ωB97M-V//ωB97X-D3(BJ) run on gas-phase dissociation GaH3(NHMe2)⁻ (in loosely held pieces) → GaH3⁻ + HNMe2 (remark: not checked against measurements; the ion is at best metastable; a dipole-bound anion wouldn't show in this basis) finished: energy of dissociation at 0 K = 0.30 eV
ωB97M-V//ωB97X-D3(BJ) run on the gas-phase dissociation AlCl2(OCH2CF3)⁺ → AlCl2 + OCH2CF3⁺ (rearranged) (remark: not checked against measurements) finished: energy of dissociation at 0 K = 2.35 eV